First-principles data

Task: estimate the PBEsol on HSE06 geometries result for interstitial H (charge +1; 7.8 Å into the Si from the interface; nearest its centre are H at 0.0 Å, Si at 1.6 Å and Si at 1.6 Å) in a stack of SiO2 on Si(110) (remark: atoms' shifts narrowly missed their lab check; one small model of the interface).
Answer: initial-state ΔBE(Si 2p) due to the defect (avg. of 2 atoms, 1.6 Å from defect center) 0.94 eV, Si 2p ΔBE due to the defect (initial state, single atom, r = 2.9 Å from the defect centre) 0.35 eV, initial-state ΔBE(Si 2p) due to the defect (avg. of 2 atoms, 3.0 Å from defect center) 0.35 eV, initial-state ΔBE(Si 2p) due to the defect (avg. of 3 atoms, 3.2 Å from defect center) 0.38 eV, initial-state ΔBE(Si 2p) due to the defect (avg. of 4 atoms, 3.8 Å from defect center) 0.30 eV and initial-state ΔBE(Si 2p) due to the defect (avg. of 3 atoms, 4.0 Å from defect center) 0.29 eV

Task: estimate the PBEsol on HSE06 geometries result for a Ge vacancy (charge 0; 6.3 Å into the Si0.75Ge0.25 from the interface; nearest its centre are Si at 2.0 Å, Si at 2.0 Å and Ge at 2.0 Å) in a stack of SiO2 on the (001) surface of Si0.75Ge0.25 constrained in plane to the silicon lattice (remark: atoms' shifts narrowly missed their lab check; one small model of the interface; the alloy is an ordered stand-in).
Answer: defect-induced Si 2p core-level binding energy shift (initial-state approximation, single atom at 2.0 Å from the defect centre, lower-valued of 2 groups there) 0.29 eV, initial-state Si 2p core-electron binding energy shift (ΔCEBE) induced by the defect on one atom lying 2.0 Å from its centre, the higher in value of 2 classes at that radius 0.53 eV, Ge 2p ΔBE due to the defect (initial state, single atom, r = 2.0 Å from the defect centre) -0.02 eV, Si 2p ΔBE due to the defect (initial state, single atom, r = 2.1 Å from the defect centre) 0.40 eV, Si 2p ΔBE due to the defect (initial state, single atom, r = 3.5 Å from the defect centre) 0.19 eV and defect-induced Si 2p core-level binding energy shift (initial-state approximation, single atom at 3.6 Å from the defect centre, lower-valued of 2 groups there) 0.15 eV

Q: What does PBEsol on HSE06 geometries give for an O vacancy with added NH (charge 0; 0.2 Å into the amorphous Si4O5N2 from the interface; nearest its centre are H at 0.5 Å, N at 0.5 Å and Si at 1.9 Å) in a stack of Si4O5N2/Si(001) stack (remark: atoms' shifts narrowly missed their lab check; one small model of the interface)?
A: The initial-state ΔBE(Si 2p) due to the defect (avg. of 2 atoms, 3.8 Å from defect center) is 0.00 eV and the N 1s ΔBE due to the defect (initial state, single atom, r = 4.0 Å from the defect centre) is 0.07 eV.

Q: What does PBEsol on HSE06 geometries give for a Si vacancy (charge -3; spin moment 1 μB; 6.8 Å into the 4H-SiC from the interface; nearest its centre are C at 2.0 Å, C at 2.1 Å and C at 2.1 Å) in a stack of SiO2 on (11-20)-oriented SiC (4H polytype) (remark: atoms' shifts narrowly missed their lab check; one small model of the interface)?
A: The defect-induced ΔE_B(Si 2p) (initial state, one atom 3.0 Å from the defect center, highest of 3 distinct values there) is -1.38 eV, the defect-induced Si 2p core-level binding energy shift (initial-state approximation, single atom at 3.1 Å from the defect centre, lower-valued of 2 groups there) is -1.51 eV, the average initial-state Si 2p BE shift due to the defect for the 3 atoms in the higher-valued of 2 groups 3.1 Å from its center is -1.20 eV and the C 1s ΔBE due to the defect (initial state, single atom, r = 3.2 Å from the defect centre) is -1.25 eV.

Task: estimate the PBEsol on HSE06 geometries result for interstitial H (charge -1; 2.0 Å into the amorphous SiO2 from the Si0.75Ge0.25/SiO2 interface at the channel's lower face; nearest its centre are H at 0.0 Å, Si at 1.5 Å and O at 2.5 Å) in a stack of HfO2/SiO2 on (001) Si0.75Ge0.25 coherently strained to silicon (remark: atoms' shifts narrowly missed their lab check; one small model of the interface; the alloy is an ordered stand-in; atoms move off their sites).
Answer: Si 2p ΔBE due to the defect (initial state, single atom, r = 1.5 Å from the defect centre) -1.37 eV, initial-state ΔBE(O 1s) due to the defect (single atom, 3rd highest ΔBE of 3 site types 2.5 Å from defect center) -0.43 eV, initial-state O 1s BE shift due to the defect for the atom with the 2nd highest of 3 distinct values 2.5 Å from its center -0.34 eV, defect-induced ΔE_B(O 1s) (initial state, one atom 2.5 Å from the defect center, highest of 3 distinct values there) -0.19 eV, O 1s ΔBE due to the defect (initial state, single atom, r = 2.6 Å from the defect centre) -2.00 eV and O 1s ΔBE due to the defect (initial state, single atom, r = 2.8 Å from the defect centre) -0.45 eV

Q: What does PBEsol on HSE06 geometries give for a Si dangling bond (backed by two Si and one O) (charge 0; spin moment 1 μB; 0.7 Å into the Si from the interface; nearest its centre are Si at 0.0 Å, O at 1.7 Å and Si at 2.3 Å) in a stack of HfSiO4/Si(001) stack (remark: atoms' shifts narrowly missed their lab check; one small model of the interface)?
A: The Si 2p ΔBE due to the defect (initial state, single atom, r = 0.0 Å from the defect centre) is 0.20 eV, the O 1s ΔBE due to the defect (initial state, single atom, r = 1.7 Å from the defect centre) is 0.05 eV, the initial-state ΔBE(Si 2p) due to the defect (avg. of 2 atoms, 2.3 Å from defect center) is 0.10 eV, the Si 2p ΔBE due to the defect (initial state, single atom, r = 3.1 Å from the defect centre) is -0.01 eV, the O 1s ΔBE due to the defect (initial state, single atom, r = 3.2 Å from the defect centre) is 0.03 eV and the O 1s ΔBE due to the defect (initial state, single atom, r = 3.5 Å from the defect centre) is -0.02 eV.

Task: estimate the PBEsol on HSE06 geometries result for an N vacancy with added H (charge 0; 0.3 Å into the amorphous Si3N4 from the interface; nearest its centre are H at 0.0 Å, Si at 1.5 Å and Si at 2.4 Å) in a stack of Si3N4/Si(001) stack (remark: atoms' shifts narrowly missed their lab check; one small model of the interface; atoms move off their sites).
Answer: Si 2p ΔBE due to the defect (initial state, single atom, r = 2.6 Å from the defect centre) 0.08 eV, defect-induced N 1s core-level binding energy shift (initial-state approximation, single atom at 2.7 Å from the defect centre, lower-valued of 2 groups there) 0.03 eV, initial-state N 1s core-electron binding energy shift (ΔCEBE) induced by the defect on one atom lying 2.7 Å from its centre, the higher in value of 2 classes at that radius 0.16 eV, Si 2p ΔBE due to the defect (initial state, single atom, r = 2.7 Å from the defect centre) 0.17 eV, Si 2p ΔBE due to the defect (initial state, single atom, r = 2.9 Å from the defect centre) 0.13 eV and Si 2p ΔBE due to the defect (initial state, single atom, r = 3.2 Å from the defect centre) -0.28 eV